## Ti2PtCu2AuZn2 [P-4m2]
r²SCAN results
number of electrons in occupied 3d states per Ti atom: 3.1
mean energy of the filled titanium 3d states measured from the Fermi level: -2.12 eV
number of electrons in occupied 5d states per Pt atom: 9.0
mean energy of the filled platinum 5d states measured from the Fermi level: -4.04 eV
number of electrons in occupied 3d states per Cu atom: 9.7
mean energy of the filled copper 3d states measured from the Fermi level: -3.18 eV

## ScAgAl$_2$ [Pnma, no. 62]
r²SCAN results
number of electrons in occupied 3d states per Sc atom: 1.9
mean energy of the filled scandium 3d states measured from the Fermi level: -1.96 eV
number of electrons in occupied 4d states per Ag atom: 9.7
mean energy of the filled silver 4d states measured from the Fermi level: -5.96 eV
number of electrons in occupied 3p states per Al atom: 2.5
mean energy of the filled aluminum 3p states measured from the Fermi level: -3.40 eV

## Nb$_2$Ni$_3$Cu [P6$_3$/mmc, no. 194]
r²SCAN results
number of electrons in occupied 4d states per Nb atom: 4.4
mean energy of the filled niobium 4d states measured from the Fermi level: -2.38 eV
number of electrons in occupied 3d states per Ni atom: 8.8
mean energy of the filled nickel 3d states measured from the Fermi level: -2.26 eV
number of electrons in occupied 3d states per Cu atom: 9.6
mean energy of the filled copper 3d states measured from the Fermi level: -3.50 eV

## ScPt$_3$In$_2$ [Cmmm, no. 65]
r²SCAN results
number of electrons in occupied 5p states per In atom: 2.2
mean energy of the filled indium 5p states measured from the Fermi level: -4.40 eV

## YbSb2O4Cl [No. 123]
r²SCAN results
number of electrons in occupied 5p states per Sb atom: 1.5
DOS-weighted average of E − E$_{VBM}$ over occupied Sb 5p states: -4.26 eV
number of electrons in occupied 2p states per O atom: 5.0
DOS-weighted average of E − E$_{VBM}$ over occupied O 2p states: -3.72 eV
number of electrons in occupied 3p states per Cl atom: 5.6
DOS-weighted average of E − E$_{VBM}$ over occupied Cl 3p states: -2.26 eV

## HfNb$_3$B$_4$ [Pmm2, no. 25]
r²SCAN results
number of electrons in occupied 5d states per Hf atom: 3.0
mean energy of the filled hafnium 5d states measured from the Fermi level: -2.53 eV
number of electrons in occupied 4d states per Nb atom: 4.1
mean energy of the filled niobium 4d states measured from the Fermi level: -2.61 eV
number of electrons in occupied 2p states per B atom: 2.5
mean energy of the filled boron 2p states measured from the Fermi level: -3.83 eV

## La$_4$CoO$_8$ [Cmmm, no. 65]
r2SCAN+U results
number of electrons in occupied 2p states per O atom: 4.8
DOS-weighted average of E − E$_{VBM}$ over occupied O 2p states: -2.13 eV

## La$_8$RuIn$_2$ [C2/m, no. 12]
r²SCAN results
number of electrons in occupied 5d states per La atom: 2.2
mean energy of the filled lanthanum 5d states measured from the Fermi level: -1.33 eV
number of electrons in occupied 4f states per La atom: 0.1
mean energy of the filled lanthanum 4f states measured from the Fermi level: -1.09 eV
number of electrons in occupied 4d states per Ru atom: 7.3
mean energy of the filled ruthenium 4d states measured from the Fermi level: -2.19 eV